Simulation summary

Compound  Symmetry  Case  Theory  Remark  Result
Ga27As26N  P1  As vacancy, site 1a at 0.87 0.5 0.22  DD-RSH-CAM  -  transition level above valence band (+3/+1) 0.02 eV; transition level below conduction band (+3/+1) 1.16 eV; transition level above valence band (+1/-1) 0.73 eV; transition level below conduction band (+1/-1) 0.45 eV
Na2BaMg(PO4)2  P-3  (0001) surface, ending in half a plane of Ba over O, from the bulk band edges  r2SCAN meta-GGA  -  electron affinity -0.5 eV
MnRuSe2  P-4m2  -  r²SCAN+rVV10  -  magnetic moment 0.0 μB per atom
C-type scandium(III) oxide  -  zirconium substitutional on scandium, Wyckoff position 8a (0, 0, 0)  HSE06 hybrid DFT  -  transition level above valence band (+1/0) 5.09 eV; transition level below conduction band (+1/0) 0.62 eV; transition level above valence band (0/-1) 5.27 eV; transition level below conduction band (0/-1) 0.44 eV
CaMg2Bi2  P-3m1  bismuth vacancy defect, growth conditions most conducive to defect formation  r²SCAN+rVV10 with HSE06 band edges  -  formation energy with Fermi level at valence band top (charge +3) 2.32 eV; formation energy with Fermi level at valence band top (charge +2) 1.69 eV; formation energy with Fermi level at valence band top (charge +1) 1.34 eV; formation energy with Fermi level at valence band top (charge 0) 2.08 eV; formation energy with Fermi level at valence band top (charge -1) 3.17 eV
ScAl(BO3)2  R-3  (10-14) slab, outermost layer O, subsurface O and B  r2SCAN meta-GGA  -  surface energy 1.0 J/m²
C9H5N3  P21/c  silicon substitutional on nitrogen, crystallographic site 4e, x/a = 0.38, y/b = 0.04, z/c = 0.66  r²SCAN+rVV10 with HSE06 band edges  -  transition level above valence band (+1/0) 0.77 eV; transition level below conduction band (+1/0) 2.36 eV
RbTi2Br9  P2/c  titanium self-interstitial, equilibrated with the crystal's decomposition phases  r²SCAN+rVV10 with HSE06 band edges  further charges may be stable  formation energy with Fermi level at valence band top (charge +4) -3.09 eV; formation energy with Fermi level at valence band top (charge +3) -3.24 eV; formation energy with Fermi level at valence band top (charge +2) -2.32 eV; formation energy with Fermi level at valence band top (charge +1) -0.85 eV; formation energy with Fermi level at valence band top (charge 0) 1.03 eV
BZO (BaZrO3)  Imma  (010) slab, outermost layer ZrO2, subsurface BaO, from the bulk band edges  r2SCAN meta-GGA  -  electron affinity 2.0 eV
ferroelectric orthorhombic hafnium dioxide  -  fluorine substitutional on oxygen complexed with a lanthanum substitutional on hafnium  r2SCAN meta-GGA  the host may rearrange around F_O–La_Hf(+2); the host may rearrange around La_Hf(+1)  binding energy (positive if they attract) (F_O(+1) + La_Hf(+1) → F_O–La_Hf(+2)) 0.10 eV
Zn3TeS2  Cc  Li on Zn's site, site 4a at 0.04 0.24 0.5  r²SCAN with HSE06 band edges  further charges may be stable  transition level above valence band (0/-1) 0.46 eV; transition level below conduction band (0/-1) 2.11 eV
MnAlSi  I4mm  (101) surface, ending in half a plane of Si over Al, from the bulk band edges  r2SCAN meta-GGA  -  electron affinity 3.3 eV
lutetium dititanate (Lu2Ti2O7)  C2/m  (110) slab, outermost layer O, subsurface O and Lu, from the bulk band edges  HSE06 hybrid DFT  -  electron affinity 2.8 eV
W2MoTe2Se4  P-6m2  Te vacancy, in the growth that favours it most  r²SCAN+rVV10 with HSE06 band edges  -  formation energy with Fermi level in mid gap 1.57 eV
Ca3Si2P4  P21/c  (010) slab, outermost layer Ca2P, subsurface P, from the bulk band edges  r2SCAN meta-GGA  -  ionization energy 4.4 eV
Y4Si3  I-43d  (100) surface, ending in half a plane of Si over 2 Y  r2SCAN meta-GGA  -  outer atoms move out from slab middle (Si) -0.19 Å